DFT results

## TiPdAg [P4/nmm]
DFT-r2SCAN results
ε_2^inter(3 eV): 7.9
ε_2^inter(5 eV): 6.6

## V6IrGe [Pm-3]
DFT-r2SCAN results
ε_2^inter(0.5 eV): 109
ε_2^inter(0.75 eV): 47
ε_2^inter(1 eV): 57
ε_2^inter(1.25 eV): 59
ε_2^inter(1.5 eV): 51
ε_2^inter(2 eV): 33

## ordered Hf0.5Zr0.5Ga3 [P4/mmm]
DFT-r2SCAN results
ε_2^inter(0.5 eV): 62
ε_2^inter(0.75 eV): 48
ε_2^inter(1 eV): 38
ε_2^inter(1.25 eV): 29
ε_2^inter(1.5 eV): 20
ε_2^inter(2 eV): 16

## CuAu6Zn2 [P4_2/mnm]
DFT-r2SCAN results
ε_2^inter(3 eV): 7.4
ε_2^inter(5 eV): 4.7

## Ag12Ga3Sn [P4/mmm]
DFT-r2SCAN results
ε_2^inter(3 eV): 7.4
ε_2^inter(5 eV): 3.8

## La3Pd3Al8 [Immm]
DFT-r2SCAN results
ε_2^inter(3 eV): 12
ε_2^inter(5 eV): 8.1

## YMgNi [P-62m]
DFT-r2SCAN results
ε_2^inter(0.5 eV): 88
ε_2^inter(0.75 eV): 61
ε_2^inter(1 eV): 34
ε_2^inter(1.25 eV): 24
ε_2^inter(1.5 eV): 21
ε_2^inter(2 eV): 20

## MgZrTi2 [P4mm]
DFT-r2SCAN results
ε_2^inter(0.5 eV): 65
ε_2^inter(0.75 eV): 43
ε_2^inter(1 eV): 44
ε_2^inter(1.25 eV): 47
ε_2^inter(1.5 eV): 45
ε_2^inter(2 eV): 25

## La2AuAl6Ge4 [R-3m]
DFT-r2SCAN results
ε_2^inter(3 eV): 17
ε_2^inter(5 eV): 9.8

## Ca6Au5As [Immm]
DFT-r2SCAN results
ε_2^inter(3 eV): 7.9
ε_2^inter(5 eV): 5.5

## YTiRh2 [P4/mmm]
DFT-r2SCAN results
ε_2^inter(0.5 eV): 42
ε_2^inter(0.75 eV): 39
ε_2^inter(1 eV): 39
ε_2^inter(1.25 eV): 25
ε_2^inter(1.5 eV): 21
ε_2^inter(2 eV): 17

## Sc6BiP2S3 [C2/m]
DFT-r2SCAN results
ε_2^inter(3 eV): 8.9
ε_2^inter(5 eV): 7.6